Simulation summary

| Crystal | Case | Method | Remark | Result |
|---|---|---|---|---|
| electron-impact dissociative attachment of ClCO gas forming CCl and O⁻ | - | r2SCAN-D4//ωB97X-D3(BJ) | not checked against measurements | thermochemical threshold energy at 0 K 5.91 eV |
| gas-phase reaction NbCl5 + HF → NbFCl4 + HCl | - | transition-state theory on r2SCAN-D4//PBE0-D3(BJ) | not checked against measurements; the barrier from the reactants' complex may be much higher | log10 of the rate per molecule in s⁻¹ under 100 Pa of the co-reactant (200 °C) 4.1; log10 of the rate per molecule in s⁻¹ under 100 Pa of the co-reactant (300 °C) 3.9; log10 of the rate per molecule in s⁻¹ under 100 Pa of the co-reactant (400 °C) 3.8 |
| amorphous InGaZnO4 of low density (4.75 g/cm³) | O atom (bonded to 2 In and 1 Zn; 3.09 Å from the defect) at an O vacancy holding one H (charge -1; as H on metal; the missing O was bonded to 2 In and 1 Ga; nearest metals Ga at 1.9 Å, In at 2.0 Å, In at 3.1 Å, Zn at 3.1 Å and In at 3.8 Å) | r2SCAN meta-GGA | not checked against measurements; a learned potential made the glass; it may ionize in a larger cell; metals trap two of the electrons, and in HSE06 such forms are almost never as stable as charge +1; without the cell's charged background, about 0.2 eV higher per unit of positive charge; with the core hole its sign may differ | initial-state O 1s binding-energy shift (relative to its element's mean in the defect-free film) -0.08 eV; initial-state O 1s binding-energy shift (relative to the same atom without the defect) 0.21 eV |
| gas-phase dissociative ionization e⁻ + HfCl(OMe)3 → Hf(OMe)3 + Cl⁺ + 2 e⁻ | - | r2SCAN-D4//ωB97X-D3(BJ) | not checked against measurements | thermochemical threshold energy at 0 K 18.41 eV |
| electron-impact dissociative attachment of AlBrI2 gas forming AlI2 and Br⁻ | - | r2SCAN-D4//ωB97X-D3(BJ) | not checked against measurements | thermochemical threshold energy at 0 K 0.73 eV |
| a 5-layer stack of BN in Ab Bc Ab Bc Ca stacking | sites lettered from the bottom, anions in capitals | rev-vdW-DF2 | not checked against measurements | lattice constant (fixed at the lone layer's) 2.509 Å; interlayer binding energy (per interface) 21.32 meV/Å²; electrostatic potential step (vacuum above minus below) 275.2 mV; out-of-plane 2D polarization (positive upward) 2.437 pC/m |
| a-Si3N4 slab terminated by NH2 (4.3 nm⁻²) and NH (4.3 nm⁻²) | TiCl4 adsorbed on a full inhibitor layer of acetylacetone (enol) (bound by Hacac + NH2* → C5H7O2* + NH3; 3.4 per nm²), less one molecule per cell,, lateral cell area 1.16 nm², under 10 Pa of gas | transition-state theory on r2SCAN+rVV10 | not checked against measurements; one patch of a glass that a learned potential made; the slab has a lower form; with estimated vibrations | log10 of the equilibrium fractional coverage by the intact molecule, ignoring reactions (250 °C) -3.5 |
| α-aluminum(III) oxide | bismuth substitutional on aluminum, charge -2, atom: Bi with 6 O at 2.15 to 2.77 Å, part of the defect | r2SCAN meta-GGA | - | Bader charge of Bi (ground state) 0.74 e |